DFT results

amorphous InGaZnO4 with 6.9 OH per nm², reaction O-H* + Ru(tmm)(CO)3 → O-Ru(CO)3(tmm·H)* (Ru(tmm)(CO)3 = tricarbonyl(trimethylenemethane)ruthenium) at a full inhibitor layer of butanethiol (bound by BuSH + OH* → C4H9S* + H2O; 5.2 per nm²), less one molecule per cell,, 1.16 nm² cell, gas at 10 Pa by transition-state theory on rev-vdW-DF2//r²SCAN+rVV10 (remark: not checked against measurements; a higher saddle may lie on the way; from a constrained structure, not a true saddle; one patch of a glass that a learned potential made; the product can fall back, so it assumes a further step that takes 1 s; the slab has a lower form; with estimated vibrations) -> log10 of the net rate per site in s⁻¹ at 150 °C, for this reaction in the absence of competing ones -40.6, log10 of the net rate per site in s⁻¹ at 250 °C, for this reaction in the absence of competing ones -35.4, log10 of the net rate per site in s⁻¹ at 350 °C, for this reaction in the absence of competing ones -31.9
Ir(111): cyclo[CCCH₂CH₂CCHCH₂CH]* → cyclo[CCCH₂CH₂CCCH₂CH]* + H* by rev-vdW-DF2 (remark: not checked against measurements) -> reaction energy for separately adsorbed reactants and products -0.07 eV